optB88-vdW//r2SCAN+rVV10 gives tetrakis(dimethylamido)zirconium adsorbed on a full inhibitor layer of acetylacetone (enol) (bound by Hacac → C5H7O2* + ½ H2; 2.7 per nm²), less one molecule per cell, on clean Cu(111) (A = 1.48 nm² per cell) (remark: not checked against measurements; the inhibitors move aside, over an unknown barrier) an energy change on adsorption of the intact molecule (negative if bound) of -0.96 eV.
HSE06-D3(BJ)//r2SCAN+rVV10 gives HfCl4 adsorbed on amorphous Si₃N₄ with 4.3 × 10¹⁴ F/cm² and 4.3 × 10¹⁴ NH/cm² (A = 1.16 nm² per cell) (remark: not checked against measurements; one patch of a glass that a learned potential made; the slab has a lower form) an energy change on adsorption of the intact molecule (negative if bound) of -1.17 eV.